Calculations on tetragonal MgF2(100)/orthorhombic CaPtO3(010) with r2SCAN+rVV10 yield a W_sep of 1.23 J/m², a shortest interatomic distance across the interface of 2.00 Å and a dipole potential step across the interface of -0.222 eV.